First-principles data

PET-OMAD-S (machine-learned potential) predicts that SnPN3 in Amm2 has a frequency of the lowest Γ-point optical mode (negative values denote imaginary frequencies) of -60.26 cm⁻¹.
r2SCAN gives monoclinic Pt4SiGe3 in #6 (+1% biaxial strain in the (001) plane) a volume of 16.3 Å³ per atom.
HSE06 gives a sheet of HfSnSe2Te2 (remark: doubtful: this k-mesh is coarse for a metal) a work function of 5.62 eV.
PET-OMAD-S (machine-learned potential) gives orthorhombic ZrMoPBr in #25 (remark: doubtful: it includes the strain energy of another functional's geometry) a formation energy per atom of -0.61 eV atom⁻¹.
BLYP gives cubic SnSiO4 in #216 a volume of 23.2 Å³ per atom.
PBE gives monoclinic Ag2Cu3AuSn2 in #6 a volume of 17.0 Å³ per atom.
PBE gives Sr2ZrSnO6 in P4/mmm a computed min. direct gap of 2.776 eV.
PBE gives 4H-carborundum in #186 (-4.5% biaxial strain in the (0001) plane, other dimensions held) a computed energy gap of 1.91 eV. Experiment gives unstrained SiC (4H, P63mc) a band gap of 3.3 eV (approximate).
PBE gives Cd4Al6O12S in I-43m (-3% uniaxial strain along [111], other dimensions held) a strain energy of 6.943 meV atom⁻¹ and a longitudinal stress in uniaxial tension (+) or compression (−) of -4.534 GPa.
r2SCAN gives tetragonal SrAl2ZrO6 in #123 (at 2 GPa) a conduction-band effective mass of 0.64 m_e.
PBEsol gives Ti3V2Si3 in P63/mcm (-3% biaxial strain in the (10-10) plane) a volume of 13.4 Å³ per atom.
PET-OMAD-S+D3(BJ) (machine-learned potential) gives orthorhombic ZrTiN2I2 in #25 (remark: without LO-TO splitting) a highest-frequency Γ mode without LO–TO splitting of 664 cm⁻¹.
rVV10 predicts that WTaS3Se in P3m1 has a volume of 20.0 Å³ per atom.
PBE+D4 predicts that hexagonal Ga4Te3Se in #187 (remark: doubtful: it includes the strain energy of another functional's geometry) has a relative energy E_rel (reference: P3m1 ordering) of -0.114 meV atom⁻¹.
SevenNet-l3i5 (machine-learned potential) predicts that K5AgS3 in P-62m has a formation energy per atom of -0.87 eV atom⁻¹.
PBE gives orthorhombic nickel(IV) oxide in #63 a density of electronic states g(E) within roughly 0.2 eV on either side of the Fermi level of 0.591 states/eV per atom.